Calculated properties

a Ga dangling bond (backed by two As and one O) with added Cl near the interface of Al2O3 on cation-terminated In0.5Ga0.5As(001) (0.4 Å from interface 1 into the In0.5Ga0.5As, whose upper (001) face is cation-terminated and abuts Al2O3) was studied in DFT (r2SCAN) (remark: one site in one model; shallow levels aren't counted; a lower structure may be missing), where its lowest-energy charge state over the entire In0.5Ga0.5As bandgap equals 0.00 e.